Task: estimate the PBEsol result for PtRuNb$_3$B$_4$ (Pmmn).
Answer: mean atomic volume 11.2 Å3/atom

Task: estimate the r2SCAN+rVV10 result for MgLi$_2$SiTe$_2$Se$_2$ (Pc).
Answer: mean atomic volume 26.5 Å3/atom

Task: estimate the r2SCAN+rVV10 result for MgPbCaI$_6$ (P312).
Answer: mean atomic volume 39.4 Å3/atom

Task: estimate the r2SCAN result for HfCo$_2$Si (P6$_3$/mmc).
Answer: mean atomic volume 13.4 Å3/atom

Q: What does r2SCAN give for KNaSr2Ti2Ta2N8 (P4mm)?
A: The mean atomic volume is 15.3 Å3/atom.

Task: estimate the r2SCAN result for Zn$_2$CoTi (F-43m).
Answer: mean atomic volume 13.4 Å3/atom

Q: What does r2SCAN give for AlLaBaO$_4$ (P2$_1$2$_1$2$_1$)?
A: The mean atomic volume is 14.9 Å3/atom.

Task: estimate the r2SCAN+rVV10 result for Ti$_3$C$_2$Bi$_2$ (P-3m1) (no spin).
Answer: mean atomic volume 17.2 Å3/atom

Task: estimate the r2SCAN result for TmV31C31H (Cm).
Answer: mean atomic volume 9.1 Å3/atom

Task: estimate the HSE06 result for Al$_{18}$Zn$_5$O$_{32}$ (Cmm2).
Answer: mean atomic volume 9.4 Å3/atom

Q: What does r2SCAN+U give for Cr2W2O9 (R-3c)?
A: The mean atomic volume is 10.6 Å3/atom.

Task: estimate the r2SCAN result for WIn$_2$O$_4$ (I4/mmm).
Answer: mean atomic volume 16.8 Å3/atom

Q: What does r2SCAN give for Fe$_2$Be$_5$Cu$_3$O$_5$ (P3m1)?
A: The mean atomic volume is 8.8 Å3/atom.

Task: estimate the r2SCAN+rVV10 result for Pb$_2$Ca$_3$As$_2$Se$_2$ (P-3m1).
Answer: mean atomic volume 27.3 Å3/atom

Q: What does r2SCAN give for YB$_3$C$_3$ (Pm-3n)?
A: The mean atomic volume is 7.9 Å3/atom.

Task: estimate the r2SCAN+rVV10 result for InMoNbB$_2$ (Cmcm).
Answer: mean atomic volume 13.8 Å3/atom